Simulation summary

Crystal	Symmetry	Case	Functional	Remark	Result	experiment
Zn2PtGa	F-43m, no. 216	-	vdW-DF-cx	-	average DOS within approximately ±0.2 eV of the Fermi level 0.317 states/eV per atom; mean carrier speed at the Fermi energy 8.280 10⁵ m/s	-
Be	Im-3m, no. 229	-	rVV10	doubtful	average DOS within approximately ±0.2 eV of the Fermi level 0.118 states/eV per atom	-
SrCaRu2O6	Amm2, no. 38	+1.6% uniaxial strain along [001], other dimensions held	GGA-PBEsol	doubtful: the k-mesh, or the interpolation on it, may be too coarse	average DOS within approximately ±0.2 eV of the Fermi level 0.699 states/eV per atom; spin polarization P close to the Fermi level 0.87 %; largest single-site spin moment (m_max) 0.117 μ_B	-
Ta2CN	P-6m2	+1.2% uniaxial strain along [0001]	SCAN	-	average DOS within approximately ±0.2 eV of the Fermi level 0.479 states/eV per atom; mean carrier speed at the Fermi energy 4.142 10⁵ m/s; strain-induced change in total energy 3.820 meV/atom; applied uniaxial stress (σ > 0 for tension) 9.256 GPa	-
Y2VCrO6	P4/mmm, no. 123	-	TPSS	-	average DOS within approximately ±0.2 eV of the Fermi level 0.299 states/eV per atom; spin polarization P close to the Fermi level 50.13 %; largest single-site spin moment (m_max) 2.603 μ_B	-
NaWO3	Pm-3m, no. 221	-	PW91	doubtful	average DOS within approximately ±0.2 eV of the Fermi level 0.205 states/eV per atom	-
SiSn	Pm-3m, no. 221	-	optB88-vdW	-	average DOS within approximately ±0.2 eV of the Fermi level 0.582 states/eV per atom; mean carrier speed at the Fermi energy 13.20 10⁵ m/s; energy per atom referenced to the R-3m structure 363.7 meV/atom	-
VMo3N4	P2/m, no. 10	on the lattice of NbMo3N4	r²SCAN	-	average DOS within approximately ±0.2 eV of the Fermi level 0.554 states/eV per atom	-
IrPt	R-3m, no. 166	-1.5% biaxial strain in the (10-10) plane	LDA	-	average DOS within approximately ±0.2 eV of the Fermi level 1.187 states/eV per atom; mean carrier speed at the Fermi energy 5.298 10⁵ m/s; strain-induced change in total energy 11.08 meV/atom; mean in-plane stress σ∥ (positive = tensile) -8.909 GPa	-
WAsBr	P-6m2, no. 187	at 3 GPa	LDA	-	average DOS within approximately ±0.2 eV of the Fermi level 0.728 states/eV per atom	-
TaRuCN	P4/mmm	on the lattice of TaNbCN	r2SCAN+rVV10	-	average DOS within approximately ±0.2 eV of the Fermi level 0.696 states/eV per atom; mean carrier speed at the Fermi energy 3.642 10⁵ m/s	-
V2AlGaO6	R3, no. 146	-	PW91	-	average DOS within approximately ±0.2 eV of the Fermi level 0.527 states/eV per atom; spin polarization P close to the Fermi level 100 %; largest single-site spin moment (m_max) 1.832 μ_B	-
KInHf2Se6	Amm2, no. 38	-	GGA-PBEsol	-	average DOS within approximately ±0.2 eV of the Fermi level 0.223 states/eV per atom	-
BiMnO2S	P4mm, no. 99	-	AM05	-	average DOS within approximately ±0.2 eV of the Fermi level 0.152 states/eV per atom; spin polarization P close to the Fermi level 100 %; largest single-site spin moment (m_max) 3.594 μ_B	-
D022 Mn3Ga	I4/mmm	+2% uniaxial strain along [100]	GGA-PBE	-	average DOS within approximately ±0.2 eV of the Fermi level 0.716 states/eV per atom; mean carrier speed at the Fermi energy 3.126 10⁵ m/s; spin polarization P close to the Fermi level -51.66 %; largest single-site spin moment (m_max) 3.167 μ_B	unstrained Mn3Ga (D0_22, I4/mmm): ordered moment = 3.29 μB (for Mn, 2b site, total magnitude, tilted 21 deg from c-axis, neutron diffraction)
PtSi	Pnma, no. 62	on the lattice of NiSi	r²SCAN	-	average DOS within approximately ±0.2 eV of the Fermi level 0.183 states/eV per atom	-
ScSbSeTe2	R3m	-3% biaxial strain in the (0001) plane	LDA	doubtful	average DOS within approximately ±0.2 eV of the Fermi level 0.039 states/eV per atom	-
InGaSbAs	P3m1, no. 156	-	LDA	-	average DOS within approximately ±0.2 eV of the Fermi level 0.120 states/eV per atom	-
ZrNbN2	P-6m2, no. 187	+0.5% biaxial strain in the (0001) plane	WC+SOC	-	average DOS within approximately ±0.2 eV of the Fermi level 0.397 states/eV per atom; mean carrier speed at the Fermi energy 4.211 10⁵ m/s	-
Co5Cu3	P-6m2, no. 187	+2.4% biaxial strain in the (0001) plane, other dimensions held	GGA-PBE	-	average DOS within approximately ±0.2 eV of the Fermi level 0.836 states/eV per atom; spin polarization P close to the Fermi level -60.41 %; largest single-site spin moment (m_max) 1.788 μ_B; mean in-plane stress σ∥ (positive = tensile) 8.998 GPa	-
PtTl2	I4/mcm, no. 140	-	GGA-PBE	doubtful	average DOS within approximately ±0.2 eV of the Fermi level 0.367 states/eV per atom	-
BiI	P6_3/mmc, no. 194	-	r2SCAN+D3(BJ)	-	average DOS within approximately ±0.2 eV of the Fermi level 1.076 states/eV per atom; mean carrier speed at the Fermi energy 4.876 10⁵ m/s; energy per atom referenced to the C2/m structure 859.0 meV/atom	-
RuAl	Pm-3m	on the lattice of CoAl	GGA-PBE	-	average DOS within approximately ±0.2 eV of the Fermi level 0.654 states/eV per atom; mean carrier speed at the Fermi energy 6.530 10⁵ m/s; G_VRH 171.7 GPa; Hill-averaged Young's modulus 448.1 GPa; single-crystal elastic constant C11 561.2 GPa; single-crystal elastic constant C12 293.8 GPa	unstrained RuAl (B2, Pm-3m): Young's modulus = 267 GPa
CrB-type MoB	-	-	GGA-PBE	-	average DOS within approximately ±0.2 eV of the Fermi level 0.457 states/eV per atom; mean carrier speed at the Fermi energy 5.769 10⁵ m/s	-
La2NiO4	I4/mmm, no. 139	-	GGA-PBEsol	-	average DOS within approximately ±0.2 eV of the Fermi level 0.449 states/eV per atom; spin polarization P close to the Fermi level -71.32 %; largest single-site spin moment (m_max) 0.689 μ_B	La2NiO4 (phase not stated): ordered moment = 1.68 μB (for Ni, neutron diffraction)
TiMoAl2	Pmmm, no. 47	at 3 GPa	GGA-PBEsol	-	average DOS within approximately ±0.2 eV of the Fermi level 0.557 states/eV per atom	-
MgPt3N3F3	Pm	-1% biaxial strain in the (001) plane	LDA	-	average DOS within approximately ±0.2 eV of the Fermi level 0.309 states/eV per atom; strain-induced change in total energy 3.355 meV/atom; mean in-plane stress σ∥ (positive = tensile) -4.121 GPa	-
Co2NiSi6	P-3m1	-	rSCAN	-	average DOS within approximately ±0.2 eV of the Fermi level 0.209 states/eV per atom	-
Pt3Ni3P2	P-4m2, no. 115	-	vdW-DF-C09	-	average DOS within approximately ±0.2 eV of the Fermi level 0.960 states/eV per atom	-
CdSbSnI	Pmmn, no. 59	at 1 GPa	LDA	-	average DOS within approximately ±0.2 eV of the Fermi level 0.371 states/eV per atom	-
LuIn2Bi2As	P-6m2, no. 187	-	SCAN	-	average DOS within approximately ±0.2 eV of the Fermi level 0.061 states/eV per atom	-
BaCaMn2O6	P4/mmm, no. 123	+1.5% biaxial strain in the (001) plane	PW91	not the ground state; doubtful	average DOS within approximately ±0.2 eV of the Fermi level 0.298 states/eV per atom; spin polarization P close to the Fermi level 93.07 %	-